Computed values

TiN(111) capped with a complete NH layer in place of the next N layer, reaction N-H* + Hf(OtBu)4 → N-Hf(OtBu)3* + tBuOH (Hf(OtBu)4 = tetrakis(tert-butoxo)hafnium), surface cell area 1.47 nm², p = 10 Pa
functional: transition-state theory on r2SCAN+rVV10
remark: this method missed its lab check on sticking probabilities; the saddle covers only part of the step
log10 of the net rate per site in s⁻¹, ignoring competing reactions (150 °C): -3.7
log10 of the net rate per site in s⁻¹, ignoring competing reactions (250 °C): -4.2
log10 of the net rate per site in s⁻¹, ignoring competing reactions (350 °C): -4.4
log10 of the net rate per site in s⁻¹, ignoring competing reactions (450 °C): -4.6

a-SiO2 with a surface OH coverage of 4.1 per nm², reaction [C10H22Si]H* + RuO4 → [C10H22Si]ORuO2(OH)* at a full inhibitor layer of (dimethylamino)dimethyl(octyl)silane (bound by SiMe2(nOct)(NMe2) + H* → SiC10H23* + C2H7N; 2.8 per nm²), surface cell area 1.45 nm², p = 10 Pa
functional: transition-state theory on HSE06-D3(BJ)//r2SCAN+rVV10
remark: not checked against measurements; its electronic state is in doubt; one patch of a glass that a learned potential made; the reference layer relaxed to a lower form; the slab has a lower form; with estimated vibrations
log10 of the net rate per site in s⁻¹, ignoring competing reactions (150 °C): -3.9
log10 of the net rate per site in s⁻¹, ignoring competing reactions (250 °C): -3.0
log10 of the net rate per site in s⁻¹, ignoring competing reactions (350 °C): -2.3

(0001) surface of ruthenium with all fcc hollow sites occupied by hydrogen atoms, methoxo(methyl)bis(methylcyclopentadienyl)hafnium adsorbed, surface cell area 1.01 nm², p = 10 Pa
functional: transition-state theory on rev-vdW-DF2//r2SCAN+rVV10
remark: not checked against measurements; another reaction may be faster; crowded by its periodic images
log10 of the equilibrium fractional coverage by the intact molecule, ignoring reactions (250 °C): -8.3

amorphous Al2O3 with 7.2 OH per nm², reaction C5H7O2* + H2O → Hacac + OH* at a full inhibitor layer of acetylacetone (enol) (bound by Hacac + OH* → C5H7O2* + H2O; 3.6 per nm²), 1.11 nm² cell
functional: optB88-vdW//r2SCAN+rVV10
remark: r2SCAN+rVV10 missed its lab check on layers' densities and losses; one patch of a glass that a learned potential made; the slab has a lower form; the top comes before the co-reactant splits
activation barrier (from the adsorbed state): 1.33 eV
transition-state energy (relative to the separated reactants): 0.45 eV